Calculated properties

With r²SCAN, we obtain for ScMgPd2 (space group Fm-3m) an occupation n_3d per Sc atom of 1.8, a mean energy of the filled scandium 3d states measured from the Fermi level of -2.59 eV, an occupation n_4d per Pd atom of 9.4 and a mean energy of the filled palladium 4d states measured from the Fermi level of -3.49 eV. With r2SCAN+U, we obtain for triclinic Li5Cr3(PO4)4 (space group P1) an occupation n_3d per Cr atom of 4.3, a band center ε_3d − E_VBM of occupied Cr states of -2.20 eV, an occupation n_3p per P atom of 1.1, a band center ε_3p − E_VBM of occupied P states of -7.28 eV, an occupation n_2p per O atom of 5.1 and a band center ε_2p − E_VBM of occupied O states of -5.02 eV. With r²SCAN, we obtain for orthorhombic Sc3PtGa2AlGe2 (space group Amm2) an occupation n_3d per Sc atom of 1.9, a mean energy of the filled scandium 3d states measured from the Fermi level of -2.50 eV, an occupation n_5d per Pt atom of 8.9, a mean energy of the filled platinum 5d states measured from the Fermi level of -4.74 eV, an occupation n_4s per Ga atom of 1.1 and a mean energy of the filled gallium 4s states measured from the Fermi level of -7.74 eV. Calculations on orthorhombic BaPtAs2 (space group Cmcm) with r²SCAN yield an occupation n_5p per Ba atom of 6.0, a mean energy of the filled barium 5p states measured from the Fermi level of -13.38 eV, an occupation n_5d per Pt atom of 9.0, a mean energy of the filled platinum 5d states measured from the Fermi level of -3.63 eV, an occupation n_4s per As atom of 1.8 and a mean energy of the filled arsenic 4s states measured from the Fermi level of -11.02 eV. With r²SCAN, we obtain for tetragonal Rb2PdF4 (space group P4/mmm) an occupation n_4p per Rb atom of 6.0, a band center ε_4p − E_VBM of occupied Rb states of -9.36 eV, an occupation n_4d per Pd atom of 8.4, a band center ε_4d − E_VBM of occupied Pd states of -1.67 eV, an occupation n_2p per F atom of 5.7 and a band center ε_2p − E_VBM of occupied F states of -3.85 eV. Calculations on triclinic C18H15NO3 (space group P-1) with r2SCAN+rVV10 yield an occupation n_2p per N atom of 3.5 and a band center ε_2p − E_VBM of occupied N states of -5.33 eV. With r2SCAN+rVV10, we obtain for triclinic C12H11NO2S (space group P-1) an occupation n_2p per C atom of 2.7, a band center ε_2p − E_VBM of occupied C states of -5.54 eV, an occupation n_1s per H atom of 0.6, a band center ε_1s − E_VBM of occupied H states of -5.93 eV, an occupation n_2p per O atom of 4.1 and a band center ε_2p − E_VBM of occupied O states of -5.27 eV. With r²SCAN, we obtain for LaMgAu4Al2 (space group R-3m) an occupation n_5d per La atom of 2.2, a mean energy of the filled lanthanum 5d states measured from the Fermi level of -2.42 eV, an occupation n_4f per La atom of 0.2, a mean energy of the filled lanthanum 4f states measured from the Fermi level of -2.28 eV, an occupation n_5d per Au atom of 9.6 and a mean energy of the filled gold 5d states measured from the Fermi level of -5.27 eV. Calculations on Sr4N2Br (space group R-3m) with r2SCAN+rVV10 yield an occupation n_2p per N atom of 4.9, a mean energy of the filled nitrogen 2p states measured from the Fermi level of -1.75 eV, an occupation n_4p per Br atom of 5.7 and a mean energy of the filled bromine 4p states measured from the Fermi level of -5.60 eV. Calculations on triclinic C16H10F2O3 (space group P-1) with r2SCAN+rVV10 yield an occupation n_2p per C atom of 2.6, a band center ε_2p − E_VBM of occupied C states of -5.13 eV, an occupation n_1s per H atom of 0.7, a band center ε_1s − E_VBM of occupied H states of -5.60 eV, an occupation n_2p per O atom of 4.2 and a band center ε_2p − E_VBM of occupied O states of -4.22 eV. Calculations on triclinic BaAs2S4 (space group P1) with r2SCAN+rVV10 yield an occupation n_5p per Ba atom of 6.0, a band center ε_5p − E_VBM of occupied Ba states of -12.35 eV, an occupation n_4s per As atom of 1.8, a band center ε_4s − E_VBM of occupied As states of -10.46 eV, an occupation n_4p per As atom of 2.8 and an occupation n_3p per S atom of 4.7. With r2SCAN+U, we obtain for Y2MnF8 (space group C2/m) an occupation n_4d per Y atom of 0.9, a band center ε_4d − E_VBM of occupied Y states of -4.19 eV, an occupation n_3d per Mn atom of 5.1, a band center ε_3d − E_VBM of occupied Mn states of -1.29 eV, an occupation n_2p per F atom of 5.6 and a band center ε_2p − E_VBM of occupied F states of -3.30 eV. Calculations on orthorhombic Hf2AgC (space group Cmcm) with r²SCAN yield an occupation n_5d per Hf atom of 2.9, a mean energy of the filled hafnium 5d states measured from the Fermi level of -2.66 eV, an occupation n_4d per Ag atom of 9.7, a mean energy of the filled silver 4d states measured from the Fermi level of -5.11 eV, an occupation n_2p per C atom of 3.3 and a mean energy of the filled carbon 2p states measured from the Fermi level of -3.45 eV. Calculations on rhombohedral Sc4Pd2AgGa (space group R-3m) with r²SCAN yield an occupation n_3d per Sc atom of 1.8, a mean energy of the filled scandium 3d states measured from the Fermi level of -2.09 eV, an occupation n_4d per Pd atom of 9.3, a mean energy of the filled palladium 4d states measured from the Fermi level of -3.55 eV, an occupation n_4d per Ag atom of 9.7 and a mean energy of the filled silver 4d states measured from the Fermi level of -5.67 eV. Calculations on hexagonal Ca3InO (space group P63/mmc) with r²SCAN yield an occupation n_5s per In atom of 1.6, a mean energy of the filled indium 5s states measured from the Fermi level of -5.09 eV, an occupation n_5p per In atom of 3.6, a mean energy of the filled indium 5p states measured from the Fermi level of -0.96 eV, an occupation n_2p per O atom of 5.4 and a mean energy of the filled oxygen 2p states measured from the Fermi level of -4.67 eV. With r²SCAN, we obtain for monoclinic CaLaPdSi2 (space group C2/m) an occupation n_5d per La atom of 2.1, a mean energy of the filled lanthanum 5d states measured from the Fermi level of -2.27 eV, an occupation n_4f per La atom of 0.2, a mean energy of the filled lanthanum 4f states measured from the Fermi level of -1.63 eV, an occupation n_4d per Pd atom of 9.3 and a mean energy of the filled palladium 4d states measured from the Fermi level of -3.38 eV. With r²SCAN, we obtain for rhombohedral LaPd4CuZn2 (space group R-3m) an occupation n_5d per La atom of 2.1, a mean energy of the filled lanthanum 5d states measured from the Fermi level of -2.36 eV, an occupation n_4f per La atom of 0.2, a mean energy of the filled lanthanum 4f states measured from the Fermi level of -2.16 eV, an occupation n_4d per Pd atom of 9.5 and a mean energy of the filled palladium 4d states measured from the Fermi level of -3.19 eV. With r²SCAN, we obtain for tetragonal CaYSi4 (space group I-4m2) an occupation n_4d per Y atom of 2.2, a mean energy of the filled yttrium 4d states measured from the Fermi level of -2.88 eV, an occupation n_3p per Si atom of 3.1 and a mean energy of the filled silicon 3p states measured from the Fermi level of -4.26 eV. Calculations on cubic NbCoCuGa (space group F-43m) with r²SCAN yield an occupation n_4s per Ga atom of 1.1, a band center ε_4s − E_VBM of occupied Ga states of -7.85 eV, an occupation n_4p per Ga atom of 2.7 and a band center ε_4p − E_VBM of occupied Ga states of -3.72 eV. With r²SCAN, we obtain for La6Mg5Al (space group Cmmm) an occupation n_5d per La atom of 2.7, a mean energy of the filled lanthanum 5d states measured from the Fermi level of -1.19 eV, an occupation n_4f per La atom of 0.1, a mean energy of the filled lanthanum 4f states measured from the Fermi level of -0.69 eV, an occupation n_3p per Al atom of 2.2 and a mean energy of the filled aluminum 3p states measured from the Fermi level of -1.35 eV. With r2SCAN+U, we obtain for monoclinic Co3(PO4)4 (space group P21/c) an occupation n_3d per Co atom of 6.7, a band center ε_3d − E_VBM of occupied Co states of -4.79 eV, an occupation n_3p per P atom of 1.0, a band center ε_3p − E_VBM of occupied P states of -4.99 eV, an occupation n_2p per O atom of 5.0 and a band center ε_2p − E_VBM of occupied O states of -2.98 eV. Calculations on ZrVAl6 (space group P4/mmm) with r²SCAN yield an occupation n_4d per Zr atom of 3.6, a mean energy of the filled zirconium 4d states measured from the Fermi level of -2.00 eV, an occupation n_3d per V atom of 4.1, a mean energy of the filled vanadium 3d states measured from the Fermi level of -1.40 eV, an occupation n_3p per Al atom of 2.1 and a mean energy of the filled aluminum 3p states measured from the Fermi level of -3.60 eV. With r²SCAN, we obtain for rhombohedral KTiS2 (space group R3m) an occupation n_3p per K atom of 6.0, a mean energy of the filled potassium 3p states measured from the Fermi level of -15.39 eV, an occupation n_3d per Ti atom of 2.6, a mean energy of the filled titanium 3d states measured from the Fermi level of -2.93 eV, an occupation n_3p per S atom of 4.9 and a mean energy of the filled sulfur 3p states measured from the Fermi level of -3.89 eV. With r²SCAN, we obtain for tetragonal Nb5Pd2 (space group I4/mmm) an occupation n_4d per Nb atom of 4.2, a mean energy of the filled niobium 4d states measured from the Fermi level of -1.91 eV, an occupation n_4d per Pd atom of 9.2 and a mean energy of the filled palladium 4d states measured from the Fermi level of -3.54 eV. Calculations on monoclinic VBO3 (space group P21/m) with r2SCAN+U yield an occupation n_3d per V atom of 3.1, a band center ε_3d − E_VBM of occupied V states of -2.11 eV, an occupation n_2p per B atom of 1.0, a band center ε_2p − E_VBM of occupied B states of -6.34 eV, an occupation n_2p per O atom of 5.0 and a band center ε_2p − E_VBM of occupied O states of -4.67 eV. Calculations on rhombohedral Tl2Cd3PuF12 (space group R-3m) with r2SCAN+U yield an occupation n_6d per Pu atom of 1.1, a band center ε_6d − E_VBM of occupied Pu states of -3.73 eV, an occupation n_5f per Pu atom of 4.6, a band center ε_5f − E_VBM of occupied Pu states of -1.16 eV, an occupation n_2p per F atom of 5.6 and a band center ε_2p − E_VBM of occupied F states of -2.64 eV. With r²SCAN, we obtain for Y4Ni11In20 (space group C2/m) an occupation n_4d per Y atom of 2.3, a mean energy of the filled yttrium 4d states measured from the Fermi level of -2.36 eV, an occupation n_3d per Ni atom of 8.9, a mean energy of the filled nickel 3d states measured from the Fermi level of -1.65 eV, an occupation n_5s per In atom of 1.1 and a mean energy of the filled indium 5s states measured from the Fermi level of -5.94 eV. With r2SCAN+rVV10, we obtain for Sc5Te6 (space group C2/m) an occupation n_3d per Sc atom of 1.9, a mean energy of the filled scandium 3d states measured from the Fermi level of -3.00 eV, an occupation n_5s per Te atom of 1.7, a mean energy of the filled tellurium 5s states measured from the Fermi level of -12.37 eV, an occupation n_5p per Te atom of 4.7 and a mean energy of the filled tellurium 5p states measured from the Fermi level of -4.01 eV. Calculations on cubic Ti3InB (space group Pm-3m) with r²SCAN yield an occupation n_3d per Ti atom of 2.8, a mean energy of the filled titanium 3d states measured from the Fermi level of -1.76 eV, an occupation n_5s per In atom of 1.2, a mean energy of the filled indium 5s states measured from the Fermi level of -6.06 eV, an occupation n_5p per In atom of 2.7 and a mean energy of the filled indium 5p states measured from the Fermi level of -2.15 eV. Calculations on Er6Zn23Ge (space group Fm-3m) with r²SCAN yield an occupation n_4p per Ge atom of 3.2 and a mean energy of the filled germanium 4p states measured from the Fermi level of -1.92 eV. With r²SCAN, we obtain for monoclinic Au6Al2Ge (space group C2/m) an occupation n_5d per Au atom of 9.7, a mean energy of the filled gold 5d states measured from the Fermi level of -4.92 eV, an occupation n_3p per Al atom of 2.3, a mean energy of the filled aluminum 3p states measured from the Fermi level of -4.17 eV, an occupation n_4s per Ge atom of 1.7 and a mean energy of the filled germanium 4s states measured from the Fermi level of -8.31 eV. Calculations on LiAgRhCl6 (space group P-31c) with r²SCAN yield an occupation n_4d per Ag atom of 9.7, a mean energy of the filled silver 4d states measured from the Fermi level of -2.43 eV, an occupation n_4d per Rh atom of 7.5, a mean energy of the filled rhodium 4d states measured from the Fermi level of -2.66 eV, an occupation n_3p per Cl atom of 5.4 and a mean energy of the filled chlorine 3p states measured from the Fermi level of -2.52 eV.